[DFT-PBEsol] FeF2, film, in (001) orientation,, about 10 Å thick (remark: not the ground state): electron affinity = 4.7 eV
[DFT-HSE06] Sr3CuPtO6 (space group C2/c), niobium on the platinum site (Nb_Pt), 1 in 4 (remark: not the ground state): calculated gap between filled and empty levels = 0.116 eV, net spin moment of the cell = 3 μB, largest spin moment on one atom = 0.711 μB
[DFT-r2SCAN] PtCu3Zn (space group C2/m): formation energy = -0.2 eV per atom
[DFT-PBEsol] Ca2GdO3 (space group C2/m), yttrium on the gadolinium site (Y_Gd), 1 in 4: density of states within about 0.4 eV of the Fermi level = 0.315 states/eV per atom, spin polarisation near the Fermi level = -16.33 %, net spin moment of the cell = 6.881 μB, largest spin moment on one atom = 6.861 μB
[DFT-PBEsol] Sr4Se3Te (space group I4/mmm): elastic Debye temperature = 249.4 K
[DFT-HSE06] Ru2NiCu (space group P4/mmm): density of states within about 0.4 eV of the Fermi level = 0.779 states/eV per atom
[DFT-PBEsol] (010) TaNi4Ga surface (space group C2/m), 3.9 Å film: density of states within about 0.2 eV of the Fermi level = 1.266 states/eV per atom
[OFR2] TiPt4, (001) film, about 14 Å thick (on the ordered crystal's own axes), with Ni for the outermost Pt: density of states within about 0.2 eV of the Fermi level = 0.913 states/eV per atom
[DFT (LDA)] MoRu3Al2 (space group P4/mmm): calculated band gap = 0.0 eV
[r2SCAN+rVV10] V2Ni9Ge (space group P4/mmm), neutral Ge vacancy, 48-atom cell: density of states within about 0.4 eV of the Fermi level = 0.869 states/eV per atom, spin polarisation near the Fermi level = 27.58 %, net spin moment of the cell = 3.222 μB, largest spin moment on one atom = 0.454 μB
[DFT-r2SCAN] ZrPd5In4 (space group P4/mmm): density of states within about 0.2 eV of the Fermi level = 0.371 states/eV per atom
[HISS] Ti3Mo3PtAl (space group R3), cadmium on the aluminum site (Cd_Al), 1 in 4: density of states within about 0.4 eV of the Fermi level = 0.551 states/eV per atom
[HISS] Y2IrIn (space group P4/mmm), (110) surface, 12.1 Å film: calculated band gap = 0.0 eV
[DFT-HSE06] (110) Mg4NbPd5 surface (space group P4/mmm), 8.3 Å film (remark: doubtful: it includes the strain energy of another functional's geometry): surface energy = 1.3 J/m²
[DFT-r2SCAN] Cd4SSeTe2 (space group Amm2), bromine on the selenium site (Br_Se), 1 in 4: calculated widest gap near the Fermi level = 0.933 eV, calculated gap between filled and empty levels = 0.000 eV
[r2SCAN+D3(BJ)-ATM+SOC] AgCuHgGeTe4 (space group I-4), sodium on the mercury site (Na_Hg), 1 in 5 (remark: doubtful: it includes the strain energy of another functional's geometry): substitution energy = -1.0 eV